Calculated properties

Q: What does DD-RSH-CAM with spin-orbit coupling give for HfWSe4Cl2 [C2]?
A: The calculated DD-RSH-CAM E_g(min. direct) − E_g(fundamental) is 0.05 eV.

Task: estimate the DD-RSH-CAM with spin-orbit coupling result for ZnHfN2 [P3m1].
Answer: calculated DD-RSH-CAM E_g(min. direct) − E_g(fundamental) 0.30 eV